{"formula": "Ba3AsAt2", "sg": "C2/m", "xc": "r2SCAN+rVV10", "occupation n_5p per Ba atom": 5.9, "mean energy of the filled barium 5p states measured from the Fermi level [eV]": -14.94, "occupation n_4s per As atom": 1.8, "mean energy of the filled arsenic 4s states measured from the Fermi level [eV]": -10.23, "occupation n_4p per As atom": 5.0, "mean energy of the filled arsenic 4p states measured from the Fermi level [eV]": -2.31}
{"formula": "La3Pt8Sn3", "sg": "C2/m", "xc": "r2SCAN meta-GGA", "occupation n_5s per Sn atom": 1.4, "mean energy of the filled tin 5s states measured from the Fermi level [eV]": -8.20, "occupation n_5p per Sn atom": 2.7, "mean energy of the filled tin 5p states measured from the Fermi level [eV]": -3.82}
{"formula": "orthorhombic UHo2O6", "sg": "Immm", "xc": "r2SCAN meta-GGA", "occupation n_2p per O atom": 4.7, "centroid of the occupied O 2p PDOS (E_VBM = 0) [eV]": -2.22}
{"formula": "Zr3Cu4Ge6", "sg": "I4/mmm", "xc": "r2SCAN meta-GGA", "occupation n_4d per Zr atom": 3.2, "mean energy of the filled zirconium 4d states measured from the Fermi level [eV]": -2.45, "occupation n_3d per Cu atom": 9.7, "mean energy of the filled copper 3d states measured from the Fermi level [eV]": -3.76, "occupation n_4s per Ge atom": 1.4, "mean energy of the filled germanium 4s states measured from the Fermi level [eV]": -9.20}
{"formula": "rhombohedral InAl3B4O12", "sg": "R32", "xc": "r2SCAN meta-GGA", "occupation n_2p per B atom": 1.0, "centroid of the occupied B 2p PDOS (E_VBM = 0) [eV]": -4.74, "occupation n_2p per O atom": 5.0, "centroid of the occupied O 2p PDOS (E_VBM = 0) [eV]": -2.98}
{"formula": "orthorhombic IrGaS", "sg": "Pmn21", "xc": "r2SCAN meta-GGA", "occupation n_3p per S atom": 4.3, "centroid of the occupied S 3p PDOS (E_VBM = 0) [eV]": -4.63}
{"formula": "Ba3BiN2", "sg": "Cmcm", "xc": "r2SCAN+rVV10", "occupation n_2p per N atom": 3.8, "centroid of the occupied N 2p PDOS (E_VBM = 0) [eV]": -4.30}
{"formula": "orthorhombic ZnNi5La12", "sg": "Immm", "xc": "r2SCAN meta-GGA", "occupation n_5d per La atom": 2.3, "mean energy of the filled lanthanum 5d states measured from the Fermi level [eV]": -1.48, "occupation n_4f per La atom": 0.2, "mean energy of the filled lanthanum 4f states measured from the Fermi level [eV]": -1.36, "occupation n_3d per Ni atom": 8.8, "mean energy of the filled nickel 3d states measured from the Fermi level [eV]": -2.15}
{"formula": "monoclinic Ta4LiO8", "sg": "Cm", "xc": "r2SCAN meta-GGA", "occupation n_5d per Ta atom": 2.8, "mean energy of the filled tantalum 5d states measured from the Fermi level [eV]": -5.84, "occupation n_2p per O atom": 4.9, "mean energy of the filled oxygen 2p states measured from the Fermi level [eV]": -6.20}
{"formula": "orthorhombic Zn4Ir4La3", "sg": "Immm", "xc": "r2SCAN meta-GGA", "occupation n_5d per La atom": 2.4, "mean energy of the filled lanthanum 5d states measured from the Fermi level [eV]": -2.92, "occupation n_4f per La atom": 0.2, "mean energy of the filled lanthanum 4f states measured from the Fermi level [eV]": -1.89, "occupation n_5d per Ir atom": 8.3, "mean energy of the filled iridium 5d states measured from the Fermi level [eV]": -2.27}
{"formula": "triclinic Zr3BiF15", "sg": "P-1", "xc": "r2SCAN meta-GGA", "occupation n_6s per Bi atom": 1.9, "centroid of the occupied Bi 6s PDOS (E_VBM = 0) [eV]": -6.14, "occupation n_6p per Bi atom": 0.8, "centroid of the occupied Bi 6p PDOS (E_VBM = 0) [eV]": -4.15, "occupation n_4d per Zr atom": 1.4, "centroid of the occupied Zr 4d PDOS (E_VBM = 0) [eV]": -3.64}
{"formula": "cubic GdNaCs2I6", "sg": "Fm-3m", "xc": "r2SCAN+rVV10", "occupation n_5p per Cs atom": 6.0, "centroid of the occupied Cs 5p PDOS (E_VBM = 0) [eV]": -7.52, "occupation n_5d per Gd atom": 1.9, "occupation n_4f per Gd atom": 7.1, "centroid of the occupied Gd 4f PDOS (E_VBM = 0) [eV]": -4.43, "occupation n_5p per I atom": 5.5}